With r2SCAN, we obtain for a Si dangling bond (backed by two C and one O) with added H near the interface of SiO2 on 3C-SiC(001) (0.7 Å into the 3C-SiC from interface 1) (remark: one site in one model; a lower structure may be missing; the same calculation in HSE06 missed its lab check) a binding energy (positive if bound) relative to interstitial H 3.5 Å into the 3C-SiC (Fermi level at the VBM of 3C-SiC) of 1.39 eV, a binding energy (positive if bound) relative to interstitial H 3.5 Å into the 3C-SiC (Fermi level at mid-gap of 3C-SiC) of 3.11 eV and a binding energy (positive if bound) relative to interstitial H 3.5 Å into the 3C-SiC (Fermi level at the CBM of 3C-SiC) of 3.40 eV.